First-principles data

lead metaarsenite (PbAs<sub>2</sub>O<sub>4</sub>) (space group #14); r²SCAN+rVV10; magnetic moment per atom 0.00 μB/atom
K<sub>2</sub>MgS<sub>2</sub> (space group #72); DFT-r2SCAN; ρ 2.00 g/cc; energy relative to competing phases -35 meV/atom; cohesion energy 3.38 eV per atom
Ruddlesden-Popper Ba<sub>2</sub>O<sub>4</sub>Zr (001) surface; r²SCAN+rVV10; E<sub>vac</sub> − E<sub>VBM</sub> (semilocal DFT) 4.01 eV; electron affinity χ from a semilocal functional 0.40 eV
O<sub>56</sub>TiV<sub>16</sub>Zr<sub>7</sub> (space group #148); DFT-r2SCAN; B<sub>0</sub> 25 GPa
Ba3In2O6 (space group I4/mmm), neutral O vacancy; DFT-r2SCAN; change in net magnetic moment per vacancy 0.00 μ_B
GeS<sub>2</sub>Sc<sub>4</sub> (130) surface (space group #63); DFT-r2SCAN (remark: on (130), with the saddle 0.29 eV below the gas); r2SCAN E<sub>act</sub> for surface dissociation of NH<sub>3</sub> (gas-phase initial state) 0.00 eV
CaGa<sub>2</sub>O<sub>7</sub>Sb<sub>2</sub> (space group #155), face: (1 1 0), atoms: as cut; a search for surface states (r²SCAN); calculated energy range of the band gap covered by surface states 3.35 eV; calculated in-gap extent of occupied surface states above the bulk VBM 1.46 eV; calculated in-gap extent of unoccupied surface states below the bulk CBM 1.88 eV
InLa<sub>3</sub>O<sub>6</sub> (space group #36); DFT-r2SCAN; formation energy from the elements -3.21 eV per atom
Ge<sub>4</sub>LaRh<sub>6</sub> (space group #187), interstitial He (He<sub>i</sub>); DFT-r2SCAN; E<sub>bind</sub> (single He interstitial) -2.81 eV; lattice volume expansion due to a single helium interstitial 6.8 Å^3; change in total magnetic moment of the cell on adding one He atom 0.00 μ_B
Ge<sub>4</sub>Ni<sub>7</sub> (111) surface (space group #63), spin polarisation off; DFT-r2SCAN; surface formation energy 1.53 J/m²
LiPd2Be (space group Fm-3m); DFT-r2SCAN; B<sub>0</sub> 137 GPa
AlTaO4 (space group Pbcn), interstitial O; the study of a defect (r²SCAN, against HSE06's band edges); formation energy of the defect with the Fermi level at mid-gap, under growth conditions that favour it 3.82 eV; interstitial E<sub>f</sub> at E<sub>F</sub> = E<sub>g</sub>/2 (elemental chemical potential) 2.72 eV